According to ωB97M-V//ωB97X-D3(BJ), the gas-phase dissociative electron attachment e⁻ + PH2(OSiMe3) → PH(OSiMe3)⁻ + H (remark: not checked against measurements) has a minimum energy thermochemically required for the reaction at 0 K of 2.35 eV. At the rev-vdW-DF2 level, a 3-layer MoS2 slab with the stacking sequence AbA-CaC-AbA (notation starts at the bottom, capitals mark anions, charge added by symmetric dual gating, carriers thermalized at 300 K, structure kept fixed) (remark: not checked against measurements) shows a proportion of carriers residing in layer 1 from the bottom for a total sheet electron density of 1×10¹³ cm⁻² of 0.24, a proportion of carriers residing in layer 2 from the bottom for a total sheet electron density of 1×10¹³ cm⁻² of 0.53, a proportion of carriers residing in layer 3 from the bottom for a total sheet electron density of 1×10¹³ cm⁻² of 0.24, a proportion of carriers residing in layer 1 from the bottom for a total sheet electron density of 3×10¹³ cm⁻² of 0.27, a proportion of carriers residing in layer 2 from the bottom for a total sheet electron density of 3×10¹³ cm⁻² of 0.46 and a proportion of carriers residing in layer 3 from the bottom for a total sheet electron density of 3×10¹³ cm⁻² of 0.27. According to r²SCAN+rVV10, Y-V co-doped m-ZrO2 (P21/c), 9.38 cat% Y and 9.38 cat% V (cell and ions relaxed to zero stress, single Zr26Y3V3O64 SQS cell) has an average dynamical charge of Y, Born (transverse) of 3.97 e, an average dynamical charge of Zr, Born (transverse) of 5.37 e, an average dynamical charge of V, Born (transverse) of 5.58 e and an average dynamical charge of O, Born (transverse) of -2.63 e. According to DFT (r2SCAN), a defect pair of As at a substitutional site and the C self-interstitial (As_C–C_i) in diamond (C) (defect charge 0, Cs point symmetry) (remark: the defect's name may not fit its relaxed structure; the defect has a further local mode, which wasn't calculated) has a carbon–carbon bond distance (shortest in the defect centre) of 1.326 angstrom and a total magnetic moment (spin contribution) of 1 μ_B.